Calculated properties

DFT (r2SCAN) gives TiV₃N₂ (space group Imma, No. 74) a volume of 11 Å³ per atom.

DFT (PBEsol) predicts that Lu6IrO12 (space group R-3) has a volume of 13 Å³ per atom.

DFT (PBEsol) gives Sc2Nb3C4 (space group C2/m) a volume of 13 Å³ per atom.

DFT (r2SCAN) gives Sc₃CoIn (space group P6₃/mmc, No. 194) a volume of 21 Å³ per atom.